Formula & Functional & Remark & log10 of the high-pressure-limit rate constant (cm³ molecule⁻¹ s⁻¹) at 100 °C for the doublet pathway & log10 of the high-pressure-limit rate constant (cm³ molecule⁻¹ s⁻¹) at 200 °C for the doublet pathway & log10 of the high-pressure-limit rate constant (cm³ molecule⁻¹ s⁻¹) at 300 °C for the doublet pathway & log10 of the high-pressure-limit rate constant (cm³ molecule⁻¹ s⁻¹) at 400 °C for the doublet pathway \\
\hline
the gas-phase oxygen transfer Co(CO)3 + N2O → CoO(CO)3 + N2 & transition-state theory with Eckart tunneling on r2SCAN-D4//ωB97X-D3(BJ) & the same calculation in ωB97M-V missed its lab check on rates; spin-contaminated; needs a change of spin, so may be far slower & -26.3 & -23.3 & -21.3 & -19.9 \\